Calculated properties

Crystal & Symmetry & Case & Method & Remark & Result \\
\hline
fluorinated (111) surface of cubic bixbyite In2O3 with 3.4 bridging F atoms per nm² & - & surface In atom (bonded to 5 O, and to O of the adsorbate; 1.5 Å below the adsorbate-free surface's top heavy atom; one of 2 alike) beside reacted HCOOH (split into CHO2 (on In) and H (on O)), coverage 0.56 per nm² & r2SCAN ΔSCF on r2SCAN+rVV10 geometries & its lab check passed, but had no case like this; other products may be lower & ΔE_B(In 3d5/2) relative to the substrate line 0.38 eV; initial-state contribution to the In 3d5/2 core-level shift relative to the substrate peak 0.24 eV; In 3d5/2 final-state shift vs. the substrate line 0.14 eV \\
COOH adsorbed on Ir(111) precovered with 2.9 CH2CHCH2 per nm² & - & 1.03 nm² cell & rev-vdW-DF2 & - & q_ads (Bader) -0.37 e; adsorption-induced work function change 0.25 eV; highest harmonic wavenumber of the adsorbate 3509 cm⁻¹ \\
silicon dangling bond with two O back-bonds and one Si back-bond near the SiO2/Si(001) interface (model no. 2) & - & 0.9 Å into the amorphous SiO2 from interface 1, total charge +1, reaction: Si-H → bare Si + H on a nearby anion & r2SCAN & one path at one site in one model; only H's modes are counted; the same calculation in HSE06 missed its lab check & zero-point vibrational energy (ZPVE) correction to the forward barrier height, with H -0.104 eV; ΔE_ZPE‡ (forward, D) -0.073 eV; zero-point energy correction to the reverse barrier for hydrogen -0.146 eV; zero-point contribution to the barrier of the back reaction with deuterium -0.103 eV; ΔE_ZPE (reaction, H) 0.042 eV; ΔE_ZPE (reaction, D) 0.030 eV \\
4H-SiC & P63mc & P on Si's site next to interstitial N, 4H polytype, charge +1, C1 symmetry & HSE06 at r2SCAN's lattice & - & length of the defect's N-C bond 1.359 Å; average distance between the defect P atom and 3 neighboring C atoms 1.773 Å \\